{"formula": "rubidium dihydrogen orthophosphate", "sg": "#1", "xc": "HSE06", "theoretical energy gap [eV]": 6.8}
{"formula": "ZrGe₂O₆", "sg": "#162", "xc": "r²SCAN", "static dielectric constant ε0": 20}
{"formula": "lead thiosilicate", "sg": "#72", "xc": "r²SCAN", "theoretical energy gap [eV]": 1.4}
{"formula": "SrBePF", "sg": "#129", "case": "temperature: 300", "xc": "Boltzmann equation in PET-OMAD (on a structure that the potential relaxed and DFT didn't)", "average κL at 300 K (MLIP, BTE) [W/m·K]": 8.90, "phonon thermal conductivity in the direction of highest conductivity at 300 K from Boltzmann transport calculations with an ML potential [W/m·K]": 11.10, "LTC in the most thermally resistive direction at 300 K from the phonon Boltzmann equation with MLIP force constants [W/m·K]": 4.60, "κL,max/κL,min at 300 K (MLIP, BTE)": 2.43, "isotopically pure mean κL at 300 K (MLIP, BTE) [W/m·K]": 9.00, "mean relative phonon linewidth at 300 K (BTE, machine-learning potential) [%]": 1.4}
{"formula": "C15 lanthanum dialuminide", "xc": "PBEsol", "line resistivity at 8 nm linewidth and 300 K (square cross-section) [uOhm cm]": 69.9}
{"formula": "Ni₄Be₃Ge", "sg": "#123", "xc": "r²SCAN", "calculated density [g/cm³]": 7.22, "energy above the convex hull of competing phases [meV per atom]": 101, "atomisation energy per atom [eV atom⁻¹]": 4.55, "density of states at the Fermi level [per eV per atom]": 0.46}
{"formula": "CuGaGe2P4", "sg": "I-4", "case": "temperature: 300", "xc": "Boltzmann equation in r2SCAN", "orientationally averaged κ_lat at 300 K from r2SCAN [W/m·K]": 50.6}
{"formula": "allabogdanite (diiron phosphide)", "sg": "#62", "xc": "r²SCAN", "r.m.s. velocity on the Fermi surface [10⁵ m/s]": 2.11, "ωp↑² − ωp↓² (↑ majority spin, ↓ minority spin) [eV²]": 0.9}
{"formula": "BiCuSe₂", "sg": "#166", "xc": "derived from a calculation of effective masses (r2SCAN on HSE06's structure, without spin-orbit coupling)", "n-type Fermi surface complexity factor Nv*K*": 4.6}
{"formula": "LiP₄", "sg": "#12", "case": "temperature: 300", "xc": "r²SCAN", "ratio of the largest to the smallest principal lattice thermal conductivity at 300 K calculated with r2SCAN": 9.6, "r2SCAN BTE coherent share of κ_lat at 300 K [%]": 2, "r2SCAN BTE 4ph share of heat-carrying phonon scattering at T = 300 K [%]": 15}
{"formula": "Rb₄Au₃Se₃Br", "sg": "#187", "xc": "r2SCAN+rVV10", "magnetization M [μB/atom]": 0.0}
{"formula": "hafnium trisulphide", "sg": "#11", "xc": "r²SCAN", "electronic contribution to the dielectric constant": 6.80}
{"formula": "Cd₃SCl₄", "sg": "#164", "xc": "PBE+D3", "atomic volume [Å³ per atom]": 24}
{"formula": "Al2GeS4", "sg": "P-3m1", "xc": "r2SCAN+rVV10", "E_form [eV atom⁻¹]": -0.9}
{"formula": "KZn(SO4)F", "sg": "P63", "xc": "r²SCAN", "maximum phonon frequency ω_max at the Gamma point (no NAC) [cm-1]": 1261, "ν (strongest IR line) [cm-1]": 1039, "IR intensity ratio I_max/ΣI [%]": 57, "IR intensity of the strongest mode [km/mol per formula unit]": 1830, "volume-normalised total infrared band strength [km/mol per Å³]": 26.38}
{"formula": "TaBe₂B₃", "sg": "#156", "xc": "PBEsol", "atomic volume [Å³ per atom]": 9}